Calculated properties

## trigonal hafnium zirconium nitride (HfZr$_{2}$N$_{3}$) (P$\bar{3}$m1, No. 164), (10$\bar{1}$0) facet, 5.6 Å film
r2SCAN results
remark: doubtful: it includes the strain energy of another functional's geometry
E$_{surf}$: 2.58 J m⁻²